Computed values

PET-MAD-S 1.6 (machine-learned potential) run on BaCaSnSb2 [C2] finished: ΔE_mix vs. Immm Ba2SnSb2 and Immm Ca2SnSb2 = 37.77 meV per atom
rVV10 run on MnSeF [P3m1], sheet, 4 layers (remark: doubtful) finished: work function = 5.27 eV
r2SCAN+rVV10 run on TaOCl2Br [C2/m], neutral bromine vacancy defect (VBr), supercell size: 30 atoms finished: net spin magnetic moment per cell = 1 μB, highest spin moment of any atom = 0.197 μB
r2SCAN meta-GGA run on W2B [I4/mcm], Nb substituting for W, 1 in 16 finished: DOS near E_F (about ±0.4 eV) = 0.496 states/eV per atom
HSE06 hybrid DFT run on NaGaSe2 [I-42d] finished: volume per atom = 26.7 Å³ per atom
r2SCAN meta-GGA run on SnNiRhLaAs [P4/nmm], (100) facet, slab thickness = 12.8 Å finished: mean nearest-neighbour (NN) spacing = 2.554 Å, slab thickness between the outermost nuclei = 11.58 Å, shortest interatomic distance = 2.313 Å
HSE06 hybrid DFT run on WPt5Cu4 [P4/mmm], (110) surface, 5.9 Å film finished: work function = 5.13 eV
HSE06 hybrid DFT run on Ge3Si11 [Cm] finished: calculated widest band gap in the vicinity of the Fermi level = 1.131 eV, calculated highest occupied to lowest unoccupied eigenvalue gap = 1.131 eV
PET-OMAD-S (machine-learned potential) run on VTi2C2 [C2/m] (remark: without LO-TO splitting) finished: highest-frequency Γ mode without LO–TO splitting = 705 cm-1
r2SCAN meta-GGA run on ZnTi10Sb5 [C2], neutral titanium on the antimony site (TiSb) (next to 10 Ti), supercell size: 32 atoms (remark: doubtful: the average over energy may be far from the value at the Fermi level itself, and can even change the other way) finished: DOS near E_F (about ±0.4 eV) = 0.870 states/eV per atom
mBEEF run on MnMgRbCsF6 [Pmmm] finished: highest spin moment of any atom = 4.662 μB
GGA-PBEsol run on Co7Ti4Ge3Si3 [R3m], neutral germanium on the cobalt site (GeCo) (6-fold site), supercell size: 34 atoms finished: DOS near E_F (about ±0.4 eV) = 0.779 states/eV per atom
PBEsol+DMFT run on NbCrCN [P4/mmm], oxygen substituting for nitrogen (ON), 1 out of 8 finished: largest persistent d-electron local moment in the paramagnet = 2.843 μB, largest unscreened (instantaneous) d-shell local moment = 3.174 μB
r2SCAN meta-GGA run on Ru2Mo4NbTi [R-3m], (11-20) facet, slab thickness = 4.4 Å finished: DOS near E_F (about ±0.2 eV) = 1.012 states/eV per atom
GGA-PBEsol run on NiRu4Si5 [C2/m], (100) facet, slab thickness = 11.7 Å finished: work function = 4.86 eV
HSE06 hybrid DFT run on MoFe3Ir12 [P4/mmm] (remark: not the ground state; doubtful) finished: E_form = -0.23 eV/atom